GeSi7 [P-43m], biaxially strained by -3.6% in the (001) plane; PBE; ρ: 2.804 g cm⁻³; average nearest-neighbor distance: 2.345 Å; distance from silicon to the closest atom in its first coordination shell: 2.340 Å; largest Si–ligand distance in the first coordination shell: 2.380 Å; relative change in the (001) interplanar spacing: 2.659 %
MgLaLuO4 [I4mm]; r2SCAN; ρ: 7.602 g cm⁻³; average nearest-neighbor distance: 2.054 Å; lattice parameter a: 3.815 Å; lattice parameter c: 12.07 Å; average distance from the Lu site to its first coordination shell: 2.205 Å
Ba2HfRuO6 [Fm-3m], -0.75% strain applied along the [001] axis; r2SCAN; ρ: 7.978 g cm⁻³; average nearest-neighbor distance: 2.185 Å; distance from hafnium to the closest atom in its first coordination shell: 2.055 Å; largest Hf–ligand distance in the first coordination shell: 2.073 Å; mean ε_trans: 0.175 %
wurtzite MgTe [P63mc]; LDA; ρ: 3.879 g cm⁻³; average nearest-neighbor distance: 2.763 Å; lattice parameter a: 4.519 Å; lattice parameter c: 7.353 Å; avg. NN distance at the Mg site (4 neighbors): 2.764 Å [lab value: density 3.85 g/cm³ (wurtzite), a = 4.52, c = 7.33 Å (wurtzite)]
Cs4SnS4 [P-43m], +0.75% uniaxial strain along [110]; PBE; ρ: 3.568 g cm⁻³; average nearest-neighbor distance: 2.930 Å; distance from sulfur to the closest atom in its first coordination shell: 2.438 Å; largest S–ligand distance in the first coordination shell: 2.439 Å; mean ε_trans: -0.236 %
ThPdSn [F-43m]; r2SCAN; ρ: 9.747 g cm⁻³; average nearest-neighbor distance: 2.935 Å; lattice parameter a: 6.779 Å; avg. NN distance at the Pd site (8 neighbors): 2.935 Å
BiMnO3 [R3m]; PBE; ρ: 7.983 g cm⁻³; average nearest-neighbor distance: 2.024 Å; lattice parameter a: 5.609 Å; lattice parameter c: 7.143 Å; avg. NN distance at the Mn site (6 neighbors): 2.019 Å [lab value: BiMnO3 (perovskite): density 8.43 g/cm³ (from unit-cell volume)]
Li6NBi [P-6m2]; PBEsol; ρ: 3.666 g cm⁻³; average nearest-neighbor distance: 2.255 Å; lattice parameter a: 4.313 Å; lattice parameter c: 7.439 Å; avg. NN distance at the Bi site (5 neighbors): 2.539 Å